Relaxed structures from a DFT study of interstitial Ti at the 90° Shockley partial in Si (Fd-3m)

They can include metastable forms and reference structures, such as a clean host or a free molecule. Learned potentials proposed many of the starting structures, and made any amorphous part.

The defect in the dipole's cell (Si576Ti, charge -1, net moment 1 μB), relaxed in r2SCAN:
577
Lattice="18.8433 -18.9121 -0.0004 21.0148 18.9121 -0.0003 0 0 15.3992" pbc="T T T"
Si 16.46 -12.99 0.041
Si 23.087 -12.996 0.046
Si 18.674 -12.207 0.038
Si 25.26 -12.162 0.041
Si 11.946 -9.825 0.028
Si 18.635 -9.848 -0.001
Si 7.478 -6.656 0.048
Si 9.707 -5.787 0.045
Si 31.717 -2.786 0.045
Si 30.822 3.464 0.03
Si 30.77 5.851 0.033
Si 32.987 6.7 0.038
Si 26.265 9.053 0.005
Si 28.501 9.858 0.03
Si 15.157 12.178 0.023
Si 21.754 12.206 0.032
Si 17.334 13.003 0.03
Si 23.97 12.993 0.043
Si 21.012 -16.156 0.094
Si 16.562 -15.35 0.076
Si 9.698 -3.372 0.067
Si 5.067 -2.752 0.103
Si 26.019 -0.457 0.087
Si 31.405 -0.424 0.147
Si 35.365 2.764 0.083
Si 8.655 2.894 0.13
Si 4.346 3.563 0.099
Si 17.235 15.357 0.072
Si 23.871 15.353 0.083
Si 19.414 16.16 0.082
Si 37.943 -0.394 0.167
Si 2.484 0.398 0.18
Si 35.683 0.404 0.205
Si 4.741 -0.396 0.254
Si 9.098 0.615 0.533
Si 11.368 0.625 1.429
Si 28.012 -0.682 1.457
Si 15.752 -0.4 1.699
Si 26.348 -3.68 1.845
Si 19.883 -3.552 1.846
Si 13.149 -3.475 1.828
Si 28.529 -2.928 1.829
Si 15.447 -2.744 1.828
Si 22.111 -2.748 1.844
Si 22.366 -0.397 1.807
Si 18.011 0.39 1.769
Si 24.601 0.382 1.769
Si 18.297 2.739 1.826
Si 24.987 2.716 1.846
Si 11.786 2.907 1.787
Si 27.301 3.441 1.823
Si 20.534 3.544 1.843
Si 14.002 3.593 1.808
Si 14.06 5.933 1.846
Si 21.931 -9.866 1.925
Si 15.294 -9.839 1.928
Si 28.518 -9.799 1.872
Si 17.523 -9.06 1.92
Si 24.123 -9.069 1.919
Si 30.722 -6.782 1.86
Si 17.55 -6.698 1.882
Si 24.12 -6.736 1.887
Si 26.32 -5.994 1.875
Si 13.084 -5.854 1.881
Si 19.779 -5.91 1.879
Si 32.886 -5.937 1.931
Si 27.359 5.834 1.882
Si 20.642 5.903 1.875
Si 29.609 6.63 1.949
Si 16.266 6.702 1.869
Si 22.874 6.694 1.886
Si 9.69 6.797 1.865
Si 16.281 9.048 1.902
Si 22.904 9.057 1.919
Si 11.901 9.812 1.867
Si 25.136 9.843 1.932
Si 18.479 9.852 1.914
Si 18.437 12.207 1.949
Si 17.697 -16.148 2.009
Si 19.894 -15.358 2.011
Si 13.099 -13.009 1.972
Si 19.784 -13.005 1.969
Si 15.324 -12.209 1.962
Si 21.98 -12.215 1.965
Si 10.817 -9.022 1.955
Si 10.828 -6.62 1.959
Si 6.321 -5.889 1.978
Si 32.808 -3.588 1.965
Si 6.247 -3.517 2.015
Si 34.96 -2.752 1.995
Si 8.469 -2.651 2.028
Si 31.963 2.692 2.003
Si 5.445 2.764 2.034
Si 34.19 3.532 2
Si 7.574 3.656 2.042
Si 7.512 5.988 1.972
Si 29.615 9.033 1.955
Si 25.109 12.213 1.964
Si 20.637 12.998 1.961
Si 20.53 15.355 2
Si 22.729 16.145 2.014
Si 1.412 -0.406 2.096
Si 34.528 -0.413 2.112
Si 39.018 0.405 2.082
Si 32.198 0.328 2.223
Si 5.811 0.417 2.203
Si 8.092 -0.313 2.391
Si 12.384 -0.307 3.426
Si 27.79 0.337 3.558
Si 14.679 0.402 3.602
Si 29.613 -3.743 3.743
Si 12.027 -2.648 3.744
Si 19.066 -0.404 3.713
Si 25.556 -0.397 3.736
Si 21.307 0.407 3.735
Si 15.009 2.745 3.726
Si 10.783 3.756 3.738
Si 25.221 -9.836 3.848
Si 14.166 -9.052 3.848
Si 20.844 -9.061 3.845
Si 27.42 -9.066 3.807
Si 27.409 -6.75 3.796
Si 14.193 -6.672 3.811
Si 20.863 -6.704 3.812
Si 29.622 -6.05 3.773
Si 16.444 -5.907 3.802
Si 23.072 -5.905 3.807
Si 23.16 -3.55 3.779
Si 16.543 -3.545 3.762
Si 18.8 -2.756 3.767
Si 25.371 -2.761 3.757
Si 28.363 2.647 3.774
Si 21.62 2.753 3.767
Si 17.232 3.534 3.754
Si 23.885 3.542 3.768
Si 17.333 5.892 3.789
Si 23.982 5.903 3.806
Si 10.786 6.061 3.778
Si 13.005 6.74 3.776
Si 19.549 6.694 3.803
Si 26.238 6.662 3.81
Si 26.263 9.045 3.848
Si 13 9.062 3.792
Si 19.575 9.053 3.834
Si 21.791 9.845 3.847
Si 15.192 9.851 3.822
Si 21.012 -16.159 3.943
Si 16.556 -15.354 3.926
Si 16.457 -12.995 3.891
Si 23.085 -13 3.896
Si 18.671 -12.21 3.888
Si 25.258 -12.168 3.893
Si 11.928 -9.852 3.879
Si 18.631 -9.851 3.851
Si 7.477 -6.658 3.898
Si 9.706 -5.788 3.896
Si 9.698 -3.373 3.917
Si 31.74 -2.868 3.928
Si 35.358 2.758 3.931
Si 30.711 3.374 3.899
Si 4.345 3.56 3.949
Si 30.714 5.791 3.889
Si 32.946 6.661 3.891
Si 28.497 9.856 3.879
Si 15.149 12.193 3.851
Si 21.754 12.206 3.88
Si 17.33 13.005 3.873
Si 23.971 12.992 3.893
Si 17.224 15.358 3.913
Si 23.872 15.352 3.932
Si 19.405 16.159 3.925
Si 5.068 -2.753 3.952
Si 37.911 -0.398 3.99
Si 2.485 0.396 4.027
Si 35.635 0.394 4.018
Si 8.657 2.894 3.979
Si 4.743 -0.397 4.102
Si 31.243 -0.593 4.262
Si 9.102 0.615 4.382
Si 29.004 -0.628 5.258
Si 11.371 0.625 5.281
Si 28.615 -2.908 5.649
Si 15.745 -0.4 5.558
Si 18.003 0.393 5.634
Si 11.786 2.908 5.638
Si 28.521 -9.807 5.727
Si 30.723 -6.784 5.707
Si 17.547 -6.7 5.734
Si 24.148 -6.704 5.733
Si 13.082 -5.857 5.731
Si 19.775 -5.91 5.732
Si 26.353 -5.934 5.712
Si 19.877 -3.552 5.701
Si 26.401 -3.596 5.68
Si 13.147 -3.477 5.679
Si 15.444 -2.745 5.681
Si 22.105 -2.746 5.702
Si 22.342 -0.394 5.676
Si 24.567 0.412 5.668
Si 18.298 2.741 5.679
Si 24.959 2.749 5.704
Si 20.535 3.545 5.696
Si 27.26 3.49 5.702
Si 14.002 3.592 5.659
Si 14.061 5.931 5.695
Si 20.642 5.904 5.726
Si 27.337 5.865 5.744
Si 16.266 6.705 5.714
Si 22.875 6.694 5.736
Si 9.692 6.79 5.718
Si 16.28 9.052 5.742
Si 11.901 9.81 5.717
Si 13.092 -13.018 5.819
Si 19.788 -13.001 5.817
Si 15.318 -12.213 5.809
Si 21.985 -12.206 5.815
Si 21.942 -9.853 5.774
Si 15.29 -9.843 5.777
Si 17.52 -9.061 5.77
Si 10.814 -9.026 5.805
Si 24.137 -9.047 5.767
Si 10.826 -6.623 5.809
Si 32.903 -5.975 5.79
Si 6.32 -5.89 5.828
Si 32.836 -3.643 5.837
Si 34.972 -2.761 5.849
Si 31.955 2.662 5.845
Si 34.178 3.523 5.844
Si 7.513 5.985 5.823
Si 29.595 6.63 5.804
Si 29.611 9.032 5.805
Si 22.904 9.057 5.769
Si 25.137 9.836 5.78
Si 18.479 9.851 5.761
Si 18.436 12.207 5.793
Si 25.111 12.209 5.813
Si 20.636 12.999 5.807
Si 20.529 15.356 5.843
Si 17.698 -16.148 5.854
Si 19.896 -15.356 5.858
Si 6.248 -3.518 5.864
Si 8.468 -2.652 5.877
Si 1.401 -0.407 5.934
Si 39 0.401 5.911
Si 5.446 2.763 5.883
Si 7.575 3.655 5.891
Si 22.728 16.145 5.859
Si 34.598 -0.413 5.982
Si 5.816 0.417 6.049
Si 32.311 0.314 6.115
Si 8.094 -0.314 6.239
Si 12.384 -0.306 7.28
Si 28.032 0.314 7.273
Si 25.74 -0.4 7.495
Si 14.678 0.404 7.46
Si 27.414 -6.731 7.639
Si 29.632 -6.051 7.626
Si 29.633 -3.744 7.593
Si 16.543 -3.545 7.614
Si 23.186 -3.537 7.623
Si 18.799 -2.756 7.623
Si 25.407 -2.743 7.602
Si 12.026 -2.648 7.595
Si 19.069 -0.405 7.577
Si 21.312 0.407 7.608
Si 15.009 2.748 7.579
Si 28.403 2.65 7.602
Si 21.614 2.756 7.626
Si 17.233 3.538 7.606
Si 23.872 3.551 7.634
Si 10.782 3.753 7.59
Si 17.332 5.897 7.639
Si 10.786 6.057 7.631
Si 13.005 6.737 7.625
Si 13.003 9.057 7.641
Si 16.46 -12.992 7.737
Si 23.088 -12.997 7.745
Si 18.675 -12.206 7.735
Si 25.26 -12.163 7.741
Si 11.93 -9.849 7.727
Si 18.636 -9.846 7.699
Si 25.224 -9.83 7.695
Si 20.85 -9.054 7.694
Si 27.42 -9.052 7.652
Si 14.167 -9.05 7.698
Si 7.477 -6.657 7.748
Si 14.193 -6.671 7.661
Si 20.875 -6.696 7.659
Si 16.444 -5.907 7.654
Si 23.088 -5.893 7.654
Si 9.706 -5.788 7.745
Si 30.732 3.383 7.744
Si 30.724 5.798 7.734
Si 23.977 5.911 7.665
Si 19.549 6.693 7.655
Si 26.232 6.671 7.677
Si 32.952 6.666 7.739
Si 19.575 9.053 7.684
Si 26.261 9.051 7.707
Si 15.2 9.833 7.675
Si 21.791 9.845 7.697
Si 28.497 9.858 7.73
Si 15.164 12.166 7.708
Si 21.753 12.205 7.728
Si 17.339 12.998 7.724
Si 23.971 12.989 7.742
Si 21.015 -16.157 7.789
Si 16.561 -15.351 7.771
Si 9.697 -3.372 7.767
Si 31.77 -2.894 7.784
Si 5.067 -2.753 7.799
Si 37.946 -0.397 7.847
Si 35.365 2.758 7.775
Si 8.655 2.893 7.83
Si 4.348 3.563 7.796
Si 23.871 15.35 7.778
Si 17.24 15.351 7.763
Si 19.417 16.157 7.775
Si 4.744 -0.397 7.944
Si 2.489 0.398 7.862
Si 35.687 0.4 7.88
Si 31.341 -0.608 8.124
Si 9.096 0.615 8.234
Si 29.093 -0.62 9.098
Si 11.364 0.624 9.131
Si 15.753 -0.4 9.415
Si 26.421 -3.577 9.535
Si 13.147 -3.475 9.529
Si 19.895 -3.546 9.547
Si 28.639 -2.891 9.502
Si 15.445 -2.743 9.532
Si 22.129 -2.74 9.546
Si 22.443 -0.394 9.504
Si 18.014 0.392 9.495
Si 24.714 0.406 9.456
Si 18.297 2.742 9.532
Si 24.992 2.748 9.544
Si 11.785 2.906 9.489
Si 27.289 3.462 9.55
Si 14 3.595 9.51
Si 14.059 5.936 9.549
Si 15.296 -9.838 9.626
Si 21.947 -9.847 9.623
Si 28.519 -9.799 9.573
Si 17.526 -9.057 9.619
Si 24.143 -9.04 9.616
Si 30.734 -6.792 9.556
Si 17.555 -6.695 9.582
Si 24.158 -6.696 9.581
Si 32.917 -5.993 9.64
Si 13.083 -5.854 9.581
Si 19.786 -5.904 9.58
Si 26.363 -5.919 9.561
Si 20.534 3.544 9.555
Si 27.356 5.846 9.593
Si 20.641 5.904 9.581
Si 16.265 6.704 9.569
Si 22.872 6.698 9.593
Si 9.69 6.796 9.566
Si 16.281 9.049 9.602
Si 22.902 9.06 9.622
Si 11.904 9.805 9.565
Si 18.481 9.849 9.613
Si 25.136 9.839 9.636
Si 18.44 12.202 9.645
Si 17.709 -16.143 9.699
Si 19.904 -15.35 9.705
Si 13.101 -13.011 9.666
Si 19.794 -12.995 9.665
Si 15.326 -12.208 9.657
Si 21.99 -12.201 9.663
Si 10.816 -9.022 9.653
Si 10.827 -6.62 9.658
Si 6.318 -5.888 9.678
Si 32.867 -3.665 9.686
Si 6.245 -3.516 9.714
Si 34.993 -2.764 9.698
Si 8.466 -2.651 9.727
Si 31.974 2.668 9.691
Si 5.443 2.764 9.733
Si 34.195 3.53 9.689
Si 7.573 3.656 9.741
Si 7.512 5.988 9.672
Si 29.606 6.633 9.651
Si 29.614 9.035 9.653
Si 25.108 12.211 9.666
Si 20.64 12.996 9.658
Si 20.535 15.351 9.695
Si 22.733 16.144 9.709
Si 1.431 -0.405 9.779
Si 34.647 -0.411 9.832
Si 39.048 0.411 9.752
Si 5.805 0.416 9.9
Si 32.372 0.326 9.964
Si 8.086 -0.314 10.09
Si 12.378 -0.307 11.127
Si 28.102 0.281 11.118
Si 25.792 -0.424 11.347
Si 14.669 0.404 11.305
Si 29.657 -3.751 11.436
Si 12.024 -2.648 11.444
Si 19.121 -0.406 11.419
Si 21.394 0.401 11.445
Si 15.008 2.747 11.428
Si 10.781 3.756 11.438
Si 18.64 -9.844 11.548
Si 25.226 -9.826 11.545
Si 20.853 -9.053 11.543
Si 14.174 -9.042 11.546
Si 27.421 -9.045 11.501
Si 14.199 -6.664 11.509
Si 20.878 -6.697 11.508
Si 27.418 -6.723 11.49
Si 29.641 -6.054 11.471
Si 16.451 -5.902 11.501
Si 23.09 -5.897 11.503
Si 16.552 -3.541 11.461
Si 23.19 -3.544 11.471
Si 18.811 -2.753 11.467
Si 25.407 -2.749 11.464
Si 28.457 2.662 11.463
Si 21.638 2.753 11.474
Si 17.23 3.539 11.457
Si 23.897 3.537 11.475
Si 17.331 5.896 11.491
Si 23.985 5.901 11.511
Si 10.785 6.061 11.479
Si 13.002 6.744 11.479
Si 19.547 6.697 11.506
Si 26.239 6.657 11.52
Si 12.999 9.067 11.499
Si 19.574 9.056 11.537
Si 15.198 9.838 11.532
Si 21.012 -16.156 11.642
Si 16.578 -15.342 11.618
Si 16.47 -12.984 11.585
Si 23.087 -12.995 11.595
Si 18.682 -12.201 11.584
Si 25.26 -12.161 11.591
Si 11.939 -9.839 11.575
Si 7.476 -6.655 11.597
Si 9.706 -5.787 11.594
Si 9.696 -3.372 11.617
Si 31.801 -2.909 11.62
Si 35.388 2.769 11.617
Si 30.767 3.406 11.594
Si 4.345 3.564 11.648
Si 30.741 5.813 11.579
Si 32.967 6.68 11.586
Si 26.266 9.044 11.557
Si 21.79 9.847 11.55
Si 28.499 9.86 11.577
Si 15.163 12.173 11.572
Si 21.753 12.207 11.583
Si 17.342 12.994 11.575
Si 23.97 12.993 11.594
Si 17.245 15.344 11.616
Si 23.87 15.354 11.632
Si 19.423 16.155 11.625
Si 5.067 -2.752 11.652
Si 38 -0.393 11.678
Si 2.481 0.398 11.726
Si 35.774 0.418 11.695
Si 8.654 2.894 11.679
Si 4.739 -0.396 11.802
Si 31.421 -0.617 11.936
Si 9.094 0.615 12.083
Si 29.227 -0.695 12.928
Si 11.363 0.625 12.98
Si 15.753 -0.4 13.248
Si 28.642 -2.918 13.341
Si 18.015 0.392 13.318
Si 11.783 2.907 13.338
Si 28.52 -9.797 13.422
Si 30.723 -6.767 13.423
Si 17.556 -6.694 13.431
Si 24.159 -6.695 13.433
Si 13.086 -5.852 13.429
Si 19.785 -5.908 13.428
Si 26.364 -5.912 13.413
Si 19.89 -3.551 13.395
Si 26.413 -3.57 13.399
Si 13.15 -3.474 13.376
Si 22.129 -2.766 13.4
Si 15.447 -2.743 13.377
Si 22.456 -0.424 13.382
Si 24.717 0.377 13.356
Ti 27.135 0.977 13.424
Si 18.303 2.74 13.376
Si 24.976 2.749 13.406
Si 20.54 3.546 13.395
Si 27.346 3.511 13.42
Si 13.999 3.594 13.359
Si 14.058 5.934 13.397
Si 20.643 5.904 13.426
Si 16.264 6.704 13.42
Si 22.877 6.692 13.439
Si 9.691 6.798 13.415
Si 11.9 9.823 13.423
Si 13.119 -12.991 13.514
Si 19.791 -12.997 13.517
Si 15.339 -12.196 13.505
Si 21.988 -12.202 13.514
Si 15.302 -9.83 13.475
Si 21.946 -9.848 13.473
Si 17.53 -9.054 13.468
Si 10.823 -9.017 13.503
Si 24.142 -9.039 13.466
Si 10.83 -6.616 13.507
Si 32.909 -5.971 13.503
Si 6.32 -5.889 13.528
Si 34.989 -2.768 13.544
Si 32.022 2.701 13.52
Si 34.227 3.555 13.534
Si 27.37 5.882 13.457
Si 7.512 5.989 13.521
Si 29.63 6.645 13.5
Si 29.619 9.045 13.502
Si 16.28 9.05 13.455
Si 22.905 9.055 13.47
Si 25.137 9.839 13.482
Si 18.479 9.852 13.466
Si 18.438 12.206 13.501
Si 25.11 12.212 13.514
Si 20.637 13 13.512
Si 17.701 -16.144 13.557
Si 19.898 -15.353 13.56
Si 32.843 -3.637 13.562
Si 6.246 -3.516 13.565
Si 8.467 -2.651 13.578
Si 1.412 -0.403 13.647
Si 34.759 -0.404 13.626
Si 39.018 0.407 13.631
Si 5.444 2.765 13.584
Si 7.574 3.657 13.591
Si 20.532 15.357 13.55
Si 22.731 16.148 13.564
Si 32.554 0.38 13.696
Si 5.808 0.417 13.752
Si 8.088 -0.313 13.941
Si 12.383 -0.306 14.974
Si 29.168 0.319 15.128
Si 14.677 0.403 15.148
Si 19.085 -0.409 15.247
Si 27.422 -9.046 15.349
Si 27.413 -6.725 15.341
Si 29.627 -6.015 15.341
Si 29.606 -3.699 15.323
Si 23.187 -3.552 15.329
Si 16.548 -3.542 15.308
Si 18.805 -2.757 15.313
Si 25.393 -2.744 15.329
Si 12.027 -2.647 15.293
Si 21.336 0.405 15.275
Si 15.01 2.747 15.274
Si 28.566 2.66 15.334
Si 21.627 2.754 15.317
Si 17.234 3.536 15.302
Si 23.887 3.534 15.34
Si 10.781 3.756 15.288
Si 17.333 5.894 15.339
Si 10.784 6.061 15.328
Si 13.003 6.741 15.326
Si 13 9.062 15.344
Si 25.225 -9.828 15.395
Si 20.847 -9.059 15.394
Si 14.18 -9.036 15.397
Si 14.201 -6.661 15.359
Si 20.871 -6.702 15.358
Si 16.451 -5.902 15.35
Si 23.082 -5.903 15.355
Si 23.984 5.897 15.359
Si 19.548 6.695 15.353
Si 26.234 6.671 15.382
Si 19.575 9.054 15.386
Si 15.196 9.841 15.383
Si 21.791 9.846 15.397
